Simulation summary

rev-vdW-DF2//r2SCAN+rVV10 predicts that the reaction HCl(g) → HCl(surface, split or whole) on Si(111)-(2×2) with adatoms and rest atoms and 2.0 HCl nm⁻² adsorbed on the initially clean surface (1.53 nm² cell) (remark: r2SCAN+rVV10 missed its lab check on metals; a rebuilt layer, which a real surface needn't reach) has an average ΔE of reaction over the coverage range from zero to the present coverage of -2.65 eV and an avg. reaction energy, initial coverage 0.7 nm⁻², final coverage as stated of -2.61 eV.
RPBE//r2SCAN+rVV10 gives the reaction H2S(g) → S(surface) + H2(g) on initially bare 4H-SiC(11-20) after adsorption of 0.9 S per nm² (1.07 nm² cell) (remark: r2SCAN+rVV10 missed its lab check on metals) an average ΔE of reaction over the coverage range from zero to the present coverage of -0.97 eV.